When perovskite BaZrO3 ((001) film at -2% biaxial strain, space group I4/mcm) is calculated with GGA-PBEsol (remark: not checked against measurements), the lowest zone-center optical phonon (20-atom cell, no LO-TO splitting) is 83 cm-1 and the highest zone-center optical phonon (20-atom cell, no LO-TO splitting) is 806 cm-1.
When the perovskite phase of AgNbO3 (stress-free, space group P21/c) is calculated with GGA-PBEsol (remark: not checked against measurements), the lowest zone-center optical phonon (20-atom cell, no LO-TO splitting) is 53 cm-1 and the highest zone-center optical phonon (20-atom cell, no LO-TO splitting) is 864 cm-1.
We ran GGA-PBEsol on a (110) superlattice of rutile TiO2 and SiO2 (2 and 1 cation planes in turn, stress-free, space group Cmmm) (remark: not checked against measurements; functionals give different space groups) and found that its lowest zone-center optical phonon (36-atom cell, no LO-TO splitting) is 27 cm-1 and its highest zone-center optical phonon (36-atom cell, no LO-TO splitting) is 856 cm-1.
When rutile TiO2 with 2 La_Ti and 1 V_O per 8-f.u. cell (lowest arrangement found, (001) film at +2% biaxial strain, space group P1) is calculated with GGA-PBEsol (remark: not checked against measurements; the rutile cell is partly reconstructed), the lowest zone-center optical phonon (23-atom cell, no LO-TO splitting) is 83 cm-1 and the highest zone-center optical phonon (23-atom cell, no LO-TO splitting) is 841 cm-1.
We ran GGA-PBEsol on an anatase TiO2 supercell of 8 formula units with 1 Ti replaced by Ca and 2 H added interstitially (lowest arrangement found, stress-free, space group P1) (remark: not checked against measurements) and found that its lowest zone-center optical phonon (26-atom cell, no LO-TO splitting) is 64 cm-1 and its highest zone-center optical phonon (26-atom cell, no LO-TO splitting) is 3377 cm-1.
We ran GGA-PBEsol on a (101) superlattice of rutile TiO2 and HfO2 (1 and 1 cation planes in turn, stress-free, space group Pc) (remark: not checked against measurements) and found that its lowest zone-center optical phonon (24-atom cell, no LO-TO splitting) is 76 cm-1 and its highest zone-center optical phonon (24-atom cell, no LO-TO splitting) is 802 cm-1.
We ran GGA-PBEsol on Zr-substituted perovskite SrTiO3 (1 Zr on Ti sites per 4 formula units) ((110) film at +2% biaxial strain, space group P1) (remark: not checked against measurements; for one orientation of the dopants) and found that its lowest zone-center optical phonon (20-atom cell, no LO-TO splitting) is 38 cm-1 and its highest zone-center optical phonon (20-atom cell, no LO-TO splitting) is 794 cm-1.
When the perovskite phase of LaAlO3 ((001) film at +1% biaxial strain, space group Imma) is calculated with GGA-PBEsol (remark: not checked against measurements), the lowest zone-center optical phonon (20-atom cell, no LO-TO splitting) is 41 cm-1 and the highest zone-center optical phonon (20-atom cell, no LO-TO splitting) is 741 cm-1.
When TiO2:Pb,F (rutile, 1 Pb_Ti + 2 F_O in 8 f.u.) (lowest arrangement found, stress-free, space group Imm2) is calculated with GGA-PBEsol (remark: not checked against measurements), the lowest zone-center optical phonon (24-atom cell, no LO-TO splitting) is 56 cm-1 and the highest zone-center optical phonon (24-atom cell, no LO-TO splitting) is 831 cm-1.
When the Sr3Ti2O7 member of the Ruddlesden-Popper homologous series ((001) film at +0.5% biaxial strain, space group I4/mmm) is calculated with GGA-PBEsol (remark: not checked against measurements), the lowest zone-center optical phonon (24-atom cell, no LO-TO splitting) is 39 cm-1 and the highest zone-center optical phonon (24-atom cell, no LO-TO splitting) is 802 cm-1.
When the Ba3Ti2O7 member of the Ruddlesden-Popper homologous series (stress-free, space group Fmm2) is calculated with GGA-PBEsol (remark: not checked against measurements), the lowest zone-center optical phonon (24-atom cell, no LO-TO splitting) is 76 cm-1 and the highest zone-center optical phonon (24-atom cell, no LO-TO splitting) is 742 cm-1.
When rutile TiO2 with 2 Al_Ti and 1 V_O per 16-f.u. cell (lowest arrangement found, (110) film strained 50% of the way to the lattice of IrO2, space group Cm) is calculated with GGA-PBEsol (remark: not checked against measurements; the rutile cell can't hold a distortion that may lower it; for one orientation of the dopants), the lowest zone-center optical phonon (47-atom cell, no LO-TO splitting) is 70 cm-1 and the highest zone-center optical phonon (47-atom cell, no LO-TO splitting) is 873 cm-1.